Simulation summary

## Cd1 Hg1 S2 (space group R3m), under an applied pressure of 3 GPa
PBEsol results
remark: doubtful: the gap is so narrow that the bands may be crossed or inverted
calculated lowest direct band-gap energy E_dir: 0.106 eV